Simulation summary

formula, system, functional, remark, result
"ZrCl4 adsorbed on Si(100)-(2×1), with one NH2 and one H on each dimer, and every NH2 on the same side of the row", "coverage 0.85 per nm², intact", HSE06-D3//r2SCAN+rVV10, not checked against measurements, adsorption energy (negative if bound) -1.98 eV
Sr5Ti4O13 in the Ruddlesden-Popper structure, "(001) film at -1% biaxial strain, space group Ccce, the ideal Ruddlesden-Popper cell's axes a ≤ b, single domain at 0 K and fixed strain", DFT (LDA), the same calculation in r2SCAN+rVV10 missed its lab check, mean static permittivity 96.4; static permittivity normal to the film 51.8; static permittivity along a 119; static permittivity along b 119; static permittivity along c 51.8
reaction Ir(Cp)* → Ir* + (Cp)* on Si-terminated IrSi(011) (axes b < a < c), -, harmonic transition-state theory on rev-vdW-DF2, this method missed its lab check on barriers; a much lower path may exist; DFT didn't follow the whole path, "log10 of the forward rate constant in s⁻¹ (200 °C) -7.5; log10 of the forward rate constant in s⁻¹ (300 °C) -4.1; log10 of the forward rate constant in s⁻¹ (400 °C) -1.7; log10 of the backward rate constant in s⁻¹ (300 °C, per site at unit coverages) 8.3"
gas-phase dissociative electron attachment e⁻ + TiF4(PMe3) → TiF3(PMe3)⁻ + F, -, PBE0-D3(BJ)//ωB97X-D3(BJ), not checked against measurements, thermochemical threshold energy at 0 K 4.92 eV
OH⁻ + Os(OH)2 fragmentation channel in DEA to gaseous Os(OH)3, -, B2GP-PLYP-D3(BJ)//ωB97X-D3(BJ), "not checked against measurements; includes a large, rough spin-orbit shift; a ground state's spin is unsure", thermochemical threshold energy at 0 K 1.76 eV
bare bixbyite In2O3(111) surface, "reaction In* + TaCl5(g) → [1 Ta in In's place, with 2 Cl adsorbed]* + InCl3(g) at a top In atom (originally bonded to 5 O), 1.78 nm^2 surface supercell", RPBE//r2SCAN+rVV10, not checked against measurements, reaction energy of the conversion -3.33 eV
MoCp(CO) adsorbed on Mo(111), -, optB88-vdW//rev-vdW-DF2, the same calculation in rev-vdW-DF2 missed its lab check, "formation energy (against Mo(s), CH4(g), H2O(g) and H2(g)) 4.57 eV"
"TiN(111) surface with a full O monolayer at bulk-continuation N sites, one in three O present as O-H", "reaction butanal → C4H7O* + H* (by C-H scission), supercell area 0.93 nm², p_gas = 10 Pa", transition-state theory on optB88-vdW//r2SCAN+rVV10, "r2SCAN+rVV10 missed its lab check on sticking probabilities; a by-product's leaving isn't counted; a lower path may exist; the product can fall back, so it assumes a further step that takes 1 s; with estimated vibrations", "log10 of the net rate per site in s⁻¹, ignoring competing reactions (150 °C) -39.4; log10 of the net rate per site in s⁻¹, ignoring competing reactions (250 °C) -34.8; log10 of the net rate per site in s⁻¹, ignoring competing reactions (350 °C) -31.6; log10 of the net rate per site in s⁻¹, ignoring competing reactions (450 °C) -29.3"